DFT results

Formula; Space group; Method; Remark; Result
α-Al(111)/hexagonal MnTe(0001) interface, lattice match 2; -; r²SCAN+rVV10; -; "minimum interfacial distance 2.79 angstrom; interfacial dipole -0.921 eV"
amorphous Al0.8B0.2O0.6N0.6/GaN; -; r²SCAN with hybrid band edges; "a learned potential made the glass; this method failed a lab check: barrier for electrons"; conduction band offset ΔEc (positive if lower in the semiconductor) 2.09 eV
cubic SrHg(100)/tetragonal InPS4(100) interface; -; r²SCAN+rVV10; -; "minimum interfacial distance 2.81 angstrom; interfacial dipole -2.28 eV"
MoSeTe on PtSe2; -; HSE06 with r²SCAN's spin-orbit shift; -; "calculated Eg(bottom layer) 1.74 eV; calculated Eg(top layer) 1.59 eV"
AlNb/amorphous ZrO2 interface; -; r²SCAN with HSE06 band edges; "a learned potential made the glass; doubtful"; ΦBp 4.18 eV
Zr5MoZn4; P4/mmm, No. 123; r2SCAN; -; enthalpy of formation -0.27 eV atom⁻¹
Mg3Ga2Se6; C2, No. 5; r2SCAN; -; "mass density 4.00 g/cc; E_hull (compound itself excluded from the hull) 30 meV atom⁻¹; cohesive energy per atom 3.46 eV atom⁻¹"
Al0.5Ga0.5N/GaN on GaN(0001); -; HSE06+SOC; this method failed a lab check: barrier for holes; valence band offset ΔEv (positive if lower in the second layer) -0.331 eV